Calculations on a neutral missing O atom in ilmenite-type magnesium metagermanate in R3̄ (O-rich growth conditions) with HSE yield a formation energy of 5.2 eV.
Calculations on a neutral missing Fe atom in FeTbSi in P4/nmm (Fe-rich growth conditions) with r2SCAN+rVV10 yield a formation energy of 0.7 eV.